Formula; Symmetry; Case; Functional; Formation enthalpy [eV atom⁻¹]; measured
Pt7CdSi2; #139; -; r2SCAN meta-GGA; -0.6; -
BaHf(BO3)2; #167; -; DFT (PBEsol); -3.0; -
Fe9Ti7O24; #1; -; r2SCAN+U; -2.5; -
MgCdSi2P4; #82; -; HSE06 hybrid DFT; -0.4; -
Hf2Te3; #148; -; r2SCAN meta-GGA; -0.9; -
UNi4Cu; F-43m; -; r2SCAN meta-GGA; -0.2; -
BaSbSe2F; #2; -; r2SCAN+rVV10; -1.9; -
Sb2OSe2; #12; -; HSE06+D3; -0.6; -
Fe5Ir3; P4/mmm; -; r2SCAN meta-GGA; -0.2; -
Ba8PdAu4; R-3m; -; r2SCAN meta-GGA; -0.6; -
BiRhTe; #198; -; HSE06 hybrid DFT; -0.6; -
La2SbO; #129; -; r2SCAN meta-GGA; -2.3; -
indium(II) selenide; #160; -; HSE06+D3; -0.6; formation enthalpy -118 kJ/mol (rhombohedral, 298 K)
ZnSb2F8; #14; -; optB86b-vdW; -2.4; -
Pd4Au3Ga; #139; -; r2SCAN meta-GGA; -0.3; -
Na4CdO3; Cc; -; r2SCAN meta-GGA; -1.3; -
SrCaGe; #62; -; r2SCANh; -0.7; -
lanthanum orthoarsenate; #141; -; r2SCAN+rVV10; -2.6; LaAsO4 (P21/c): formation enthalpy -1556.9 kJ/mol (298 K)
Cd2FeSbO6; #146; -; r2SCAN meta-GGA; -1.5; -
Ca2Cd3Se4S; #119; -; HSE06 hybrid DFT; -1.2; -
LaSeBr; #14; -; r2SCAN+rVV10; -2.3; -
rock-salt calcium polonide; -; -; r2SCAN+rVV10; -1.6; -
Ag2CdGeO4; #82; -; r2SCAN meta-GGA; -1.0; -
Ba3MgSn3; #12; -; r2SCAN meta-GGA; -0.7; -
Tb2SnS5; #55; -; r2SCAN meta-GGA; -1.7; -
LiIrF6; #148; -; r2SCAN meta-GGA; -2.1; -
Sc2CdC; #194; -; r2SCAN meta-GGA; -0.5; -
Mn3FeRh2As3; #38; -; r2SCAN meta-GGA; -0.4; -
ScHf3Zr2; #183; -; r2SCAN meta-GGA; 0.0; -
carbon dioxide-III; #64; -; rev-vdW-DF2; -1.4; -
La2InSb4; #115; -; DFT (PBEsol); -0.8; -
Ca2B; #166; spin-paired calculation; r2SCAN meta-GGA; 0.4; -